Simulation summary

When interstitial In near the interface of amorphous Al2O3 on amorphous InGaZn4O7 (0.7 Å into the amorphous InGaZn4O7 from interface 2, bonded to 5 O at charge +3, bonded to 5 O at charge +1) is calculated with HSE06 (remark: one site in one model; one charge is only metastable; the glass itself may hold the carrier; includes a wider rearrangement of the stack; the defect moves or rebonds away from this site; this method missed its lab check; includes rebonding), the vertical defect level above the valence band edge of amorphous InGaZn4O7, charge state +1 to +2 is 1.46 eV, the E(q = +2, geometry of q = +1) − E(q = +2, relaxed geometry) is 1.10 eV and the ΔQ between the relaxed geometries of charge states +2 and +1 is 5.8 amu^½ Å.